Calculated properties

Sr4YSc7O16 in Pm, P = 8 GPa by HSE06 => computed minimum vertical band gap 5.178 eV
Cu2CdSnSe2Te2 in Fmm2 by r2SCAN => a 8.556 angstrom, cell length b 8.588 angstrom, length of lattice vector c 11.90 angstrom, mass density 5.857 g/cm³, mean nearest-neighbour distance 2.529 angstrom, mean separation ⟨d⟩ between selenium and its 4 closest neighbors 2.551 angstrom